Simulation summary

We ran DFT-LDA on ordered In0.5Al0.5P0.5As0.5 (R3m) and found that its calculated Eg (direct) is 1.183 eV.

We ran mBJ on ordered CdSe0.5Te0.5 (P-4m2) (under biaxial strain of -2.4% in the (001) plane, other dimensions fixed) and found that its calculated Eg (direct) is 1.719 eV.

We ran DFT (PBEsol) on ordered In0.75Ga0.25N (Pm) (remark: doubtful: the gap is so narrow that the bands may be crossed or inverted) and found that its calculated Eg (direct) is 0.036 eV.

When a sheet of SeTeW (under an in-plane biaxial strain of +1%) is calculated with HSE06@PBE, the calculated Eg (direct) is 1.677 eV.

We ran HSE06@PBE on KSbO2 (R-3m) and found that its calculated Eg (direct) is 2.518 eV.

When ordered In0.5Al0.5N (P3m1) (ε_biax = -0.75% in the (0001) plane) is calculated with HSE06@PBE, the calculated Eg (direct) is 2.130 eV. In experiments on In0.5Al0.5N (alloy, wurtzite, P63mc), the optical gap is 2.56 eV (film, sputtered on sapphire, degenerate n-type 10^20-10^21 cm-3, Burstein-Moss shifted).

When GeN4Si2 (P21/m) (ε_biax = +2% in the (001) plane) is calculated with GFN1-xTB (tight binding), the calculated Eg (direct) is 3.632 eV.

We ran r2SCAN meta-GGA on BiGe2SbTe5 (Cm) (ε_biax = -1.5% in the (001) plane) and found that its calculated Eg (direct) is 0.354 eV.

We ran DFT (PBEsol) on ordered Ga0.5Al0.5Sb (R3m) (+1.12% shear deformation between [1-100] and [11-20]) and found that its calculated Eg (direct) is 0.252 eV.

We ran DFT (PBE) on ordered LiTa0.5Nb0.5O3 (R3) (ε_biax = -0.75% in the (0001) plane) and found that its calculated Eg (direct) is 4.122 eV.

When ordered Ba0.5Sr0.5O (R-3m) (+1.5% shear deformation between [0001] and [11-20]) is calculated with HSE06@PBE, the calculated Eg (direct) is 3.974 eV.

We ran DFT (PBEsol) on HfLa2O6Pb (R-3) (at 1.5 GPa) and found that its calculated Eg (direct) is 2.531 eV.

We ran DFT (PBEsol) on ordered Ba0.5Ca0.5WO4 (I-4) and found that its calculated Eg (direct) is 4.277 eV.

We ran GW (G₀W₀@PBE) on BGaInN3 (P3m1) and found that its calculated Eg (direct) is 1.526 eV.

We ran DFT (PBE) on silver monobromide (F-43m) and found that its calculated Eg (direct) is 1.126 eV. When AgBr (phase not stated) is measured, the smallest direct gap is 4.44 eV (4.2 K, exciton peak plus binding energy, optical absorption).

When anti-Ruddlesden-Popper Ca4OP2 (+3.38% shear deformation between [001] and [110]) is calculated with HSE06@PBE, the calculated Eg (direct) is 2.477 eV.